Simulation summary

When a self-trapped hole (STH) in YP5O14 (C2/c) is calculated with r²SCAN, the trapping energy is 1.08 eV, the level above valence band is 2.59 eV and the distortion energy is 1.51 eV.

When a randomly substituted solid solution of BaSn0.75Mo0.25O3 (Pm-3m) is calculated with r2SCAN+U, the mean sizes of spin moments in atomic spheres (Mo) is 1.09 μB.

When the (100) surface of gold titanium telluride (Au2TiTe3) (C2/m) (terminated by Au over Te) is calculated with r2SCAN+rVV10, the tensile surface stress averaged over directions is -0.1 N/m.

When the (011) surface of LaNiO2(O2) (P-1) (terminated by O over O, from the bulk band edges) is calculated with r2SCAN+U, the ionization energy is 6.5 eV.

When an YPd2B2C(112) slab (I4/mmm) (terminated by B over YPd2C) is calculated with r²SCAN, the work function is 4.1 eV.

We ran HSE06 on a random alloy of Cd0.636Zn0.364Se (P63mc) and found that its calculated band gap with spin-orbit coupling is 1.71 eV and its calculated gap bowing is 0.40 eV.

When Eu on Bi's site in BiCuW2O8 (P-1) (in the growth that favours it most) is calculated with r2SCAN with HSE06 band edges (remark: further charges may be stable; Its formation energy is below zero at every Fermi level, so either the crystal takes up this defect in bulk, or a competing phase that would limit it isn't listed), the formation energy with Fermi level in mid gap is -0.34 eV.

When the (001) surface of Cu2Ga2TeSe3 (C2) (ending in Cu over Te, from the bulk band edges) is calculated with r²SCAN, the electron affinity is 4.3 eV.

When Ca migration by the interstitial mechanism in Ca16Si17N34 (F-43m) (path: the easiest) is calculated with r2SCAN on a learned potential's paths, the migration barrier is 1.30 eV.

When a nitrogen-site vacancy (VN) in gallium aluminum nitride (GaAl7N8) (Cm) (site 4b at 0.15 0.25 0.17) is calculated with DD-RSH-CAM, the zero phonon line (hole capture at charge 0) is 4.65 eV, the relaxation energy (hole capture at charge 0) is 0.93 eV, the mean phonon energy (hole capture at charge 0) is 64 meV, the lower bound on the Huang Rhys factor (hole capture at charge 0) is 14.4, the classical barrier to nonradiative capture (hole capture at charge 0) is 3.71 eV and the emission peak if radiative (hole capture at charge 0) is 3.72 eV.

We ran r²SCAN on Bi and Sb on each other's sites in Bi3SbO7 (P-1) (charge: 0) and found that its energy to exchange two nearby atoms is 2.39 eV.

We ran HSE06 on O on N's site in pyrite-type GeN2 (Pa-3) (remark: further charges may be stable) and found that its transition level above valence band (+1/-1) is 1.20 eV and its transition level below conduction band (+1/-1) is 2.66 eV.